Calculations on ordered Mg0.5Zn0.5O in #166 (-3% (0001) biaxial strain) with r2SCAN yield a mean high-frequency relative permittivity of 3.659.